Calculated properties

| Compound | System | Method | Remark | Result |
|---|---|---|---|---|
| TiN(111) with 1 ML NH on the next N sites and adsorbed CH2F2 | associative (non-dissociative) adsorption at 1.08 nm⁻² | r2SCAN+rVV10 | an idealized termination | distortion energy of the surface on adsorption 0.05 eV; adsorbate preparation energy 0.00 eV; interaction energy of adsorbate and substrate frozen in their adsorbed geometries -0.31 eV; E_ads,nl (nonlocal dispersion part of the adsorption energy) -0.15 eV; adsorption-induced change in zero-point energy 0.02 eV; highest harmonic wavenumber of the adsorbate 3108 cm^-1 |
| yttrium-doped AlN, hexagonal BN-like polymorph with planarity enforced, 25% cation-site doping | cell and ions relaxed to zero stress, single Al36Y12N48 SQS cell | r2SCAN+rVV10 | not checked against measurements | total energy relative to the wurtzite structure 234.2 meV per formula unit |
| an isolated pair of neutral Br and Re atoms | lowest electronic state found, relative to the separate atoms | scalar-relativistic MP2 | not checked against measurements | E_int at R = 0.5 Å 3098.0 eV; E_int at R = 0.6 Å 1617.3 eV; E_int at R = 0.7 Å 905.6 eV; E_int at R = 0.8 Å 541.0 eV; E_int at R = 0.9 Å 335.3 eV; E_int at R = 1 Å 211.8 eV |
| trimethylsilylated α-cristobalite SiO2(101) with 2.4 OSiMe3 and 2.4 OH per nm² | etch step (*O)Si(CH3)3 + HF(g) + NH3(g) → (*O)SiF(CH3)2 + CH4(g) + NH3(g) (HF replacing CH3, with NH3 as the proton's relay), 1.63 nm² supercell | transition-state theory on RPBE//r2SCAN+rVV10 | r2SCAN+rVV10 missed its lab check on barriers; a higher saddle may lie on the way | log10 k (k in s⁻¹) at 25 °C, starting from the adsorbed state -24.5; log10 k (k in s⁻¹) at 250 °C, starting from the adsorbed state -8.5; log10 k (k in s⁻¹) at 600 °C, starting from the adsorbed state 0.0 |
| Y-doped m-HfO2 (P21/c), 12.5 cat% Y, with 3.12% compensating O vacancies | film constrained in plane to the (111) net of the polar phase, biaxially strained by +2%, own lowest-energy orientation, alloy modeled by one Hf28Y4O62 SQS | r2SCAN+rVV10 | - | crystal volume per cation-sublattice site 33.99 Å^3; in-plane film stress, averaged over the two in-plane directions (tensile > 0) -2.3 GPa |
| H2O adsorbed on Mo(110) precovered with 10.7 F per nm² | 1.12 nm² cell | r2SCAN+rVV10//rev-vdW-DF2 | the same calculation in rev-vdW-DF2 missed its lab check on clean surfaces; the layer has a lower arrangement that the search missed | E_ads (negative if bound) -1.10 eV; ΔΔE_ads vs. clean surface (positive = weaker binding) -0.31 eV |
| free pair of neutral beryllium and aluminum atoms | b = 0 trajectory on the lowest electronic state found, as a function of relative translational energy | scalar-relativistic CCSD(T) | not checked against measurements | distance of closest approach at 1000 eV 0.2298 Å; distance of closest approach at 3000 eV 0.1223 Å |
| one silver atom on an unsupported 1H-MoS2 monolayer with two neighbouring sulfur vacancies on the upper side | as adsorbed, incident from above, supercell with 79 atoms in the sheet | r2SCAN+rVV10 | - | HOMO energy referenced to vacuum at the atom-bearing face -5.14 eV; LUMO level, with the atom-side vacuum level as zero -4.76 eV |